HISS run on Ti5Ru3 in P4/mmm, (110) surface, 6.5 Å film finished: density of states within about 0.2 eV of the Fermi level = 0.496 states/eV per atom
HISS run on tetragonal In3AuTi4 (110) surface in P4/mmm, No. 123, 4.2 Å thick film finished: density of states within about 0.2 eV of the Fermi level = 0.564 states/eV per atom